First-principles data

hexagonal GaN in P6$_3$mc, Li_Ga at a perfect a-type screw dislocation in the basal plane, Burgers vector 1/3⟨11-20⟩, line along ⟨11-20⟩, core structure: shuffle set, in the middle of a six-membered ring, one defect per 12.7 Å of line by dielectric-dependent r²SCAN hybrid on r²SCAN geometries (remark: the same calculation in r2SCAN missed its lab check in Si) => E$_b$ to the dislocation (q = -2, E$_b$ > 0 attractive) 1.04 eV
Ga-Zn-O in the amorphous phase (Ga:Zn at. ratio 5:1), Ga atom (neighbours O at 1.80, 1.83, 1.86 and 1.87 Å; nearest metal Ga at 3.04 Å; 3.36 Å from the defect) at an O vacancy holding one H (charge 0; as H on metal; the missing O was bonded to 2 Ga and 1 Zn; nearest metals Ga at 1.6 Å, Zn at 2.1 Å, Ga at 2.8 Å, Ga at 3.1 Å and Ga at 3.2 Å) by HSE06 on r²SCAN geometries (remark: not checked against measurements; a learned potential made the glass; this method's Ga and In couplings were 30 to 70% too small in two measured radicals; the isotropic part lacks core polarization; this form is never the stable one in HSE06) => ⁶⁹Ga Fermi-contact hyperfine constant 100 MHz, smallest-magnitude principal component of the ⁶⁹Ga HFC tensor 96.0 MHz, principal value of A(⁶⁹Ga) with the second-largest magnitude 96.0 MHz, largest-magnitude principal value of the ⁶⁹Ga hyperfine tensor 108 MHz
monoclinic HfO$_2$, Hf-site Hg, charge -1, spin 1/2, about C1 symmetry, nucleus: O with 3 Hf at 2.13 to 2.20 Å and 1 Hg at 2.36 Å, 2.66 Å from the atom with the most spin by DD-PBE0 on HSE06 geometries => isotropic hyperfine parameter a for ¹⁷O -18.7 MHz, electron–nuclear dipolar coupling constant T for ¹⁷O (A∥ = A$_{iso}$ + 2T) -14.8 MHz, ¹⁷O quadrupolar coupling constant C$_Q$ -2.01 MHz, ∫(ρ↑ − ρ↓) dV over the atom's Voronoi cell 0.087 electrons
Hf_Ti in TiSi(210) (Si/Ti-terminated, site depth 0.8 Å), axes b < c < a by r²SCAN+rVV10 on rescaled rev-vdW-DF2 geometries (remark: the same calculation in rev-vdW-DF2 missed its lab check on pure metals) => substitution energy E$_{sub}$ (Hf on the Ti site, elemental solid reference states) -0.02 eV, solute segregation energy (zero at the corresponding site 5.1 Å deep, negative where this site is more stable) -0.10 eV
amorphous multicomponent oxide with In, Ga and Zn cations in a mole ratio of 4:1:1, O atom (neighbours In at 2.09 Å (which has 5 O), In at 2.10 Å (5 O), In at 2.13 Å (5 O), In at 2.26 Å (5 O); 2.72 Å from the defect) at an O vacancy (charge 0; the missing O was bonded to 3 In and 2 Zn; nearest metals In at 1.5 Å, In at 2.3 Å, In at 2.4 Å, Zn at 2.4 Å and Zn at 2.5 Å) by HSE06 on r²SCAN geometries (remark: such values missed their lab check; a learned potential made the glass) => oxygen-17 quadrupolar coupling C_Q 2.95 MHz, quadrupolar asymmetry parameter η$_Q$ 0.20
cubic ordered Ga$_{0.875}$Al$_{0.125}$As in F$\bar{4}$3m, Ga-site Pb, an ordered alloy, on the 4a site with 4 As neighbours at a mean 2.46 Å by r²SCAN with HSE06 band edges (remark: such peaks were too low in GaN; this method missed its lab check on levels) => PL band maximum ħω_max for radiative capture of a VBM hole in charge state 0 1.13 eV
gaseous Se(NH2)2, name: diamidoselenium by G0W0@ωB97X-D3(BJ)//ωB97X-D3(BJ) => vertical ionization energy from occupied level 7 (counted from the HOMO, degenerate levels as one) 17.2 eV
amorphous multicomponent oxide with In, Ga and Zn cations in a mole ratio of 3:1:2, O atom (bonded to 3 In and 1 Zn; 3.29 Å from the defect) at interstitial H (charge +1; as a hydroxyl; nearest metals Zn at 2.5 Å, In at 2.5 Å, In at 2.8 Å, In at 2.9 Å and Ga at 2.9 Å) by r2SCAN (remark: not checked against measurements; a learned potential made the glass; without the cell's charged background, about 0.2 eV higher per unit of positive charge; with the core hole its sign may differ) => initial-state O 1s core-level shift (CLS) from the mean O binding energy in the defect-free film 0.26 eV, initial-state O 1s core-level binding energy shift relative to the same atom in the defect-free structure 0.04 eV